Simulation summary

Within DFT-LDA, substitutional arsenic on the selenium site (site 4 of 4) in In$_3$SbS$_2$Se$_4$ in Cm (25% As substitution) is found to have a calculated E$_{LUMO}$ − E$_{HOMO}$ of 0.000 eV.
Substitutional titanium on the aluminum site (site 1 of 2) in ordered In$_{0.5}$Ga$_{0.5}$AlSe$_3$ in P1 (16.7% Ti substitution) was studied in GGA-PBE, where its total spin moment m$_s$ of the cell equals 1 μ_B and its maximum spin magnetic moment on a single atom equals 0.824 μ_B.
MnP-type chromium phosphide in Pnma was studied in MACE-MPA-0 (machine-learned potential), where its formation energy from the elements equals -0.6 eV/atom. Experiment gives it a formation enthalpy of -106.7 kJ/mol (298 K, relative to red phosphorus).
The (11$\bar{2}$0) surface of rhombohedral nickel(II) sulfide (18.8 Å thick film) was studied in GGA-PBEsol, where its DOS within ~0.2 eV of E$_F$ equals 0.443 states/eV per atom.
An isolated sheet of ordered InSe$_{0.5}$S$_{0.5}$ in P$\bar{3}$m1 (thickness 1 layer) was studied in PBE+D3(BJ), where its mean NN distance equals 2.602 Å, its vertical distance between the top and bottom atoms equals 5.290 Å and its lattice parameter a equals 3.955 Å.
Within GGA-PBE, ordered Ba$_{0.5}$Sr$_{0.5}$F$_2$ in Pmn2$_1$ is found to have a volume per atom of 17 A^3/atom.
Within DFT-LDA, an isolated sheet of VSnS$_4$ in P2/m (thickness 1 layer) is found to have a DOS within ~0.2 eV of E$_F$ of 0.471 states/eV per atom, a spin polarization near E$_F$ of 44.84 % and a maximum spin magnetic moment on a single atom of 0.661 μ_B.
Within GGA-PBE, substitutional nitrogen on the oxygen site (site 1 of 2) in Mg$_2$GeO$_4$ (magnesium orthogermanate) in P$\bar{3}$m1 (site fraction 1/16) is found to have a calculated largest energy gap near the Fermi level of 2.471 eV and a calculated E$_{LUMO}$ − E$_{HOMO}$ of 0.000 eV. In the lab, Mg2GeO4 (spinel, Fd-3m) shows an optical gap of 5.1 eV (film, spectroscopic ellipsometry).